* BaHgSnS4 in Ama2: r2SCAN+rVV10 density 4.97 g/cm³, energy above competing phases 4 meV/atom, cohesive energy 3.72 eV/atom [expt.: BaHgSnS4 (β, orthorhombic): density = 5.01 g/cm³ (calculated from X-ray cell)]
* YBi15Zr16O56 in R-3m: DFT-HSE06 calculated band gap with spin-orbit coupling 3.34 eV
* ZnZr6N4 in Cmcm, beryllium interstitial: DFT-r2SCAN (remark: with one N atom pushed out of its site) volume that one added Be atom takes up 9.8 Å³
* NbSeS in P-3m1, (0001) surface: r2SCAN+D4 work function 5.64 eV
* Cu4Mo5O17 in P-1: DFT-r2SCAN net magnetic moment 0.00 μB per atom
* Y4AgS2 in Cmcm: DFT-r2SCAN volume 24.5 Å³ per atom
* Mg6MnO8 in Fm-3m: r2SCAN+U+rVV10 largest atomic moment 2.64 μB, magnetisation 0.00 T, lead of parallel spins over the best other order -2 meV per magnetic atom
* LaFeTeO6 in P-31c: r2SCAN+U bulk modulus 140 GPa
* BiInO4 in Cmmm: QSGW calculated band gap 1.88 eV
* ordered Cd0.2Zn0.8Te in P3m1: the study of doping limits (r2SCAN+rVV10, against HSE06's band edges) n-type doping limit below the conduction-band bottom 0.453 eV
* monoclinic HfO2, magnesium interstitial: the study of a defect (r2SCAN, against HSE06's band edges, with one trapped carrier's self-interaction removed) defect's formation energy in mid-gap, under the growth that favours it 0.12 eV, interstitial's formation energy in mid-gap, from its element -0.15 eV
* Ca3La2Ag3IrF18 in Pm: PBE0 calculated band gap 4.70 eV